DFT results

[HSE12] CdO (0001) (space group P6_3/mmc), slab thickness = 7.1 Å (remark: doubtful: this k-mesh is coarse for a metal): IP = 6.19 eV
[PBEsol] F6LiSb (10-10) (space group R-3), slab thickness = 4.5 Å: IP = 7.78 eV
[HSE06] LaYCrN4 (space group P21/m), (110) surface, 7.6 Å film: IP = 4.35 eV
[r²SCAN] T-NbO4Y (1 0 1), slab thickness = 14.0 Å: IP = 5.73 eV